When the band of the rock of CH3 bonded to Si (the highest in wavenumber of 3 such; 3 modes per cell) at the reacting site before the step O-SiMe3* + BCl3 → O-BCl2* + SiMe3Cl (earlier: SiMe3(NMe2) binds at O-H and loses NMe2 as HNMe2) on α-cristobalite SiO2(101) with 4.9 single silanols per nm² (1.6 nm² cell) is calculated with DFT-PBEsol (remark: such values missed their lab check in r2SCAN+rVV10), the intensity-weighted band center in the harmonic approximation is 831 1/cm.